Calculated properties

* Cr3CoTe8 (#12), 2D sheet, 1 ML: r²SCAN+rVV10 calculated band gap 0.00 eV
* Ca2Mg3Ag (#194): r²SCAN+D4 (remark: doubtful: it includes the strain energy of another functional's geometry) formation energy -0.15 eV per atom
* Zr6RhAl2 (#189), neutral zirconium antisite on the aluminum site (Zr_Al), calculated in a cell of 27 atoms: vdW-DF density of states within about 0.4 eV of the Fermi level 1.034 states/eV per atom
* NiFe2Se4 (#12): PET-OMat-S (machine-learned potential) volume 16.6 Å³ per atom
* SrAu3Zn2 (#191), aluminum replacing zinc (Al_Zn), 1 in every 12 substituted: WC (remark: doubtful: it includes the strain energy of another functional's geometry) substitution energy -0.43 eV
* Mg2GaPN4 (Pmn21), Cu substituting for Mg, 25% Cu: r²SCAN+rVV10 net spin moment of the cell 1 μB, largest spin moment on one atom 0.491 μB
* ScPdSi (#157): HSE12s density of states within about 0.4 eV of the Fermi level 0.406 states/eV per atom
* AgCu7 (Cmmm), neutral Ag-on-Cu antisite (site 2 of 3), 32-atom cell, Cu-rich: PET-OMat-S (machine-learned potential) formation energy -0.02 eV